PW91 run on tetragonal CaAu₂O₄ in I4₁/a, same cell size and shape as SrAu₂O₄ finished: effective mass of electrons = 2.50 m_0
MACE-MPA-0 (machine-learned potential) run on PbCd5S2Se4 in Cm, -0.75% uniaxial strain along [010] finished: average volume per atom = 30.3 A^3/atom
PW91 run on CdZnS2 in P3m1, +2% uniaxial strain along [11-20] finished: computed lowest direct bandgap = 1.383 eV
DFT-PBEsol run on SnSe, sheet finished: a-axis length = 4.231 Å, cell length b = 4.233 Å, average nearest-neighbor distance ⟨dNN⟩ = 2.684 Å, geometric thickness (center to center of the outermost atoms) = 2.709 Å
DFT-PBEsol run on tetragonal La₂CoZrO₆ in P4/mmm (remark: doubtful) finished: net spin moment = 0.03 Bohr magnetons per atom
DFT-HSE06 run on trigonal ordered Ge₀.₇₅Si₀.₂₅ in P3m1 finished: computed lowest direct bandgap = 0.596 eV
EAM (force field) run on PtCuAl in F-43m finished: lowest Γ-point phonon frequency excluding acoustic modes (imaginary reported as negative) = 176.6 1/cm
AM05 run on LiInF4 in R-3m, at 2.5 GPa finished: computed lowest direct bandgap = 4.376 eV
PET-OMAD-S (machine-learned potential) run on orthorhombic AgSe in Cccm finished: average volume per atom = 24.5 A^3/atom
DFT-PBE run on tetragonal ordered Cs₀.₅K₀.₅F in P4/mmm, same cell size and shape as CsRbF₂ finished: average nearest-neighbor distance ⟨dNN⟩ = 2.972 Å, average distance from the K site to its 6 nearest neighbors = 2.975 Å
LDA (VWN) run on trigonal Lu₂Ge₂O₅ in P3̄m1 finished: hole conductivity effective mass (directional harmonic mean) = 1.846 m_0
DFT-PBE run on defect pyrochlore AgTaO₃, -2.4% (110) biaxial strain finished: ΔE vs. the undeformed cell = 11.92 meV atom⁻¹, mean biaxial stress (tension positive) = -5.423 GPa
PET-OMat-S (machine-learned potential) run on orthorhombic Pb₂Sn₂S₃Te in Pmmm finished: lowest Γ-point phonon frequency excluding acoustic modes (imaginary reported as negative) = -111.4 1/cm
DFT-PBEsol run on gamma-Si₃N₄, +1% (001) biaxial strain finished: ρ = 3.968 g/cm3, average nearest-neighbor distance ⟨dNN⟩ = 1.809 Å, min. Si–1NN distance = 1.784 Å, longest Si–neighbour distance in the first coordination sphere = 1.894 Å, out-of-plane strain normal to (001) = -0.711 %; vs expt.: unstrained Si3N4 (γ, Fd-3m): density = 3.93 g/cm³ (structural data)
DFT-r2SCAN run on cubic SrB₆ in Pm3̄m, uniaxial strain ∥ [110]: -2.4% (remark: without LO-TO splitting) finished: highest Γ-point phonon frequency = 1227 1/cm
DFT-PBE run on BaSn2Bi2 in P-3m1 (remark: doubtful) finished: density of states N(E) averaged over approximately EF ± 0.2 eV = 0.504 states/eV per atom
DFT-PBEsol run on B1 LaSe (remark: without LO-TO splitting) finished: highest Γ-point phonon frequency = 188 1/cm
GW (G0W0 from PBE) run on rhombohedral Li₂TaVO₆ in R3, same cell size and shape as Li₂TaNbO₆ finished: computed lowest direct bandgap = 4.196 eV
DFT-PBEsol run on hcp Ni in P6₃/mmc finished: Poisson's ratio (Voigt–Reuss–Hill average) = 0.330, polycrystalline longitudinal sound velocity = 6.035 km s⁻¹, polycrystalline shear wave velocity = 3.039 km s⁻¹, Debye temperature from elastic constants = 464.8 K; vs expt.: Ni (Fm-3m): Poisson's ratio = 0.306 (isotropic, unmagnetised), longitudinal speed of sound = 5.6 km/s (isotropic), transverse speed of sound = 3 km/s (isotropic), Debye temperature = 456 K (calorimetric, low-temperature limit)
DFT-PBE run on trigonal AuIn in P3m1, -3% (0001) biaxial strain finished: a-axis length = 3.494 Å, unit-cell edge length c = 25.51 Å, ρ = 11.51 g/cm3, average nearest-neighbor distance ⟨dNN⟩ = 2.892 Å, min. Au–1NN distance = 2.810 Å, longest Au–neighbour distance in the first coordination sphere = 2.888 Å
DFT-PBEsol run on MnTe in P63/mmc, +3.38% shear strain between [0001] and [11-20] (remark: doubtful) finished: density of states N(E) averaged over approximately EF ± 0.2 eV = 0.343 states/eV per atom
DFT-PBE run on Cs2SnBr6 in Fm-3m finished: computed lowest direct bandgap = 1.455 eV
LAK run on cubic SrMnO₃ in Pm3̄m (remark: not the ground state; doubtful) finished: density of states N(E) averaged over approximately EF ± 0.2 eV = 0.104 states/eV per atom, spin polarization near the Fermi level = -37.73 %
DFT-PBE run on Cs2ClBr in C2/m, +0.8% biaxial strain in the (001) plane finished: a-axis length = 17.09 Å, cell length b = 5.153 Å, unit-cell edge length c = 8.806 Å, ρ = 3.312 g/cm3, average nearest-neighbor distance ⟨dNN⟩ = 3.595 Å, min. Br–1NN distance = 3.632 Å